First-principles data

Sc12TiCu13O26 (space group R-3) by GGA-PBEsol => maximum spin magnetic moment on a single atom 0.588 μ_B